- tetragonal SnKO3 in P4mm, no. 99: LDA (remark: doubtful: the average over energy may be far from the value at the Fermi level itself, and can even change the other way) density of states within about 0.2 eV of the Fermi energy 0.945 states/eV per atom
- orthorhombic SnAg2BaSe4 in I222, no. 23, ε_[001] = +1.5%, uniaxial: PBE strain energy per atom 0.445 meV/atom, stress along the uniaxial loading direction (positive for tension) 0.346 GPa